| formula | system | method | remark | result |
|---|---|---|---|---|
| formation of SiH* and hfac* from SiHOC(CF3)(CHC(CF3)(O))* on the (0001) facet of Ru | hfac: hexafluoroacetylacetonate | harmonic transition-state theory on RPBE//rev-vdW-DF2 | - | log10 of the forward rate constant in s⁻¹ (200 °C) 9.1; log10 of the forward rate constant in s⁻¹ (300 °C) 9.7; log10 of the forward rate constant in s⁻¹ (400 °C) 10.2; log10 of the backward rate constant in s⁻¹ (300 °C, per site at unit coverages) 8.3 |
| bare copper(111) | tricarbonyl(trimethylenemethane)ruthenium adsorbed on a full inhibitor layer of butylamine (bound by BuNH2 → C4H10N* + ½ H2; 6.1 per nm²), less one molecule per cell,, surface cell area 1.48 nm² | optB88-vdW//r2SCAN+rVV10 | not checked against measurements | molecular adsorption energy (negative if bound) -0.70 eV |
| amorphous In-Ga-Zn oxide (In:Ga:Zn = 2:2:1) | Zn atom (bonded to 4 O; 2.60 Å from the defect) at interstitial H (charge +1; as a hydroxyl; nearest metals Ga at 2.5 Å, Zn at 2.6 Å, In at 2.8 Å, In at 2.8 Å and In at 3.0 Å) | HSE06 on r2SCAN geometries | such values missed their lab check; a learned potential made the glass | quadrupole coupling C_Q of ⁶⁷Zn -20.2 MHz |
| amorphous InGaZnO4 of low density (5.24 g/cm³) | O atom (bonded to 2 Ga and 1 Zn; 2.85 Å from the defect) at an O vacancy holding two H (charge 0; as two H on metals; the missing O was bonded to 2 In and 2 Zn; nearest metals In at 1.9 Å, In at 2.2 Å, Zn at 2.3 Å, Zn at 2.3 Å and Ga at 3.4 Å) | r²SCAN | such values missed their lab check; a learned potential made the glass | quadrupole coupling C_Q of ¹⁷O 4.45 MHz; field-gradient asymmetry η 0.74 |